Calculated properties

r²SCAN predicts that the (11-20) surface of ZrWC2 (space group P-6m2) (4.6 Å film) has a specific surface energy of 3.3 J m-2.
MACE-MPA-0 (machine-learned potential) predicts that the (001) surface plane of IrCoSi2 (space group #4) (13.9 Å film) has a specific surface energy of 1.7 J m-2.
DFT-LDA gives the (001) surface of B20 NiSi (space group P213) (9.0 Å film) a specific surface energy of 1.3 J m-2.
RPBE predicts that the (11-20) surface plane of VNbC2 (space group #187) (8.8 Å film) (remark: doubtful: it includes the strain energy of another functional's geometry) has a specific surface energy of 2.2 J m-2.
PET-MAD-S 1.6 (machine-learned potential) gives the (010) surface plane of WPdSi (space group #62) (7.3 Å film) a specific surface energy of 2.2 J m-2.
LAK gives the (110) surface plane of BN (boron nitride) (space group #216) (8.9 Å film) (remark: doubtful: it includes the strain energy of another functional's geometry) a specific surface energy of 2.9 J m-2.
r²SCAN predicts that the (0001) surface plane of Ti2O3 (titanium(III) oxide) (space group #167) (9.2 Å film) has a specific surface energy of 1.8 J m-2.
DFT-LDA predicts that the (110) surface of OsCoSb4 (space group P2/m) (8.5 Å film) has a specific surface energy of 1.2 J m-2.
GGA-PBEsol predicts that the (010) surface plane of CoFe (space group #65) (4.0 Å film) has a specific surface energy of 2.6 J m-2.
GGA-PBE predicts that the (10-10) surface of delafossite AgCrO2 (space group R-3m) (4.4 Å film) (remark: not the ground state) has a specific surface energy of 1.7 J m-2.
PBEsol+U predicts that the (001) surface plane of pseudobrookite magnesium dititanate (15.0 Å film) (remark: doubtful: it includes the strain energy of another functional's geometry) has a specific surface energy of 1.5 J m-2.
PET-MAD-S 1.6 (machine-learned potential) predicts that the (010) surface plane of AgAlSSe (space group #9) (8.3 Å film) has a specific surface energy of 0.5 J m-2.